DFT results

crystal & space group & method & result \\
\hline
SrCa2SiO & P4/mmm, No. 123 & r2SCAN & total solar absorptance of an opaque surface 66 %; VLT (10 nm film) 43 %; spectral width of the hyperbolic regime 0.00 eV; absorptive part ε_2 of the interband dielectric function averaged from 800 to 2500 nm 6.8 \\
La4GeAs2Te & P2/m, No. 10 & r²SCAN+rVV10 & total solar absorptance of an opaque surface 64 %; VLT (10 nm film) 47 %; spectral width of the hyperbolic regime 0.00 eV; absorptive part ε_2 of the interband dielectric function averaged from 800 to 2500 nm 14 \\
Ba4GeSeBr2 & P2/m, No. 10 & r²SCAN+rVV10 & total solar absorptance of an opaque surface 78 %; VLT (10 nm film) 65 %; spectral width of the hyperbolic regime 0.00 eV; absorptive part ε_2 of the interband dielectric function averaged from 800 to 2500 nm 4.3 \\
HfNi2ZnSb2 & I-42d & r2SCAN & total solar absorptance of an opaque surface 52 %; VLT (10 nm film) 21 %; spectral width of the hyperbolic regime 0.00 eV; absorptive part ε_2 of the interband dielectric function averaged from 800 to 2500 nm 12 \\
Rh3SnB & P4/mbm, No. 127 & r2SCAN & total solar absorptance of an opaque surface 45 %; VLT (10 nm film) 19 %; spectral width of the hyperbolic regime 0.00 eV; absorptive part ε_2 of the interband dielectric function averaged from 800 to 2500 nm 30 \\
NiMn2O6 & P-31m, No. 162 & r²SCAN+U & total solar absorptance of an opaque surface 71 %; VLT (10 nm film) 73 %; spectral width of the hyperbolic regime 0.00 eV; absorptive part ε_2 of the interband dielectric function averaged from 800 to 2500 nm 10 \\
Tl2BiSbSe4 & Imma, No. 74 & r²SCAN+rVV10 & total solar absorptance of an opaque surface 47 %; VLT (10 nm film) 11 %; spectral width of the hyperbolic regime 0.00 eV; absorptive part ε_2 of the interband dielectric function averaged from 800 to 2500 nm 7.5 \\
antiperovskite Tb3AlC & - & r2SCAN & total solar absorptance of an opaque surface 53 %; VLT (10 nm film) 24 %; absorptive part ε_2 of the interband dielectric function averaged from 800 to 2500 nm 19 \\
SrAlP & Pnma, No. 62 & r2SCAN & total solar absorptance of an opaque surface 64 %; VLT (10 nm film) 36 %; spectral width of the hyperbolic regime 0.00 eV; absorptive part ε_2 of the interband dielectric function averaged from 800 to 2500 nm 6.7 \\
Bi4Se2S & R-3m, No. 166 & r²SCAN+rVV10 & total solar absorptance of an opaque surface 51 %; VLT (10 nm film) 22 %; spectral width of the hyperbolic regime 0.00 eV; absorptive part ε_2 of the interband dielectric function averaged from 800 to 2500 nm 19 \\
HfTiAs2 & R3m & r2SCAN & total solar absorptance of an opaque surface 47 %; VLT (10 nm film) 27 %; spectral width of the hyperbolic regime 0.00 eV; absorptive part ε_2 of the interband dielectric function averaged from 800 to 2500 nm 38 \\
KCuZrTe2S & Cmcm, No. 63 & r²SCAN+rVV10 & total solar absorptance of an opaque surface 66 %; VLT (10 nm film) 35 %; spectral width of the hyperbolic regime 0.00 eV; absorptive part ε_2 of the interband dielectric function averaged from 800 to 2500 nm 5.2 \\
YAuGe & P63mc, No. 186 & r2SCAN & total solar absorptance of an opaque surface 46 %; VLT (10 nm film) 13 %; spectral width of the hyperbolic regime 0.00 eV; absorptive part ε_2 of the interband dielectric function averaged from 800 to 2500 nm 13 \\
La4BiAs2P & P2/m, No. 10 & r²SCAN+rVV10 & total solar absorptance of an opaque surface 64 %; VLT (10 nm film) 48 %; spectral width of the hyperbolic regime 0.00 eV; absorptive part ε_2 of the interband dielectric function averaged from 800 to 2500 nm 10 \\
Ra2Ge & Pnma, No. 62 & r2SCAN & total solar absorptance of an opaque surface 51 %; VLT (10 nm film) 25 %; spectral width of the hyperbolic regime 0.00 eV; absorptive part ε_2 of the interband dielectric function averaged from 800 to 2500 nm 10 \\
YNiBi & P63mc, No. 186 & r2SCAN & total solar absorptance of an opaque surface 52 %; VLT (10 nm film) 22 %; spectral width of the hyperbolic regime 0.00 eV; absorptive part ε_2 of the interband dielectric function averaged from 800 to 2500 nm 13 \\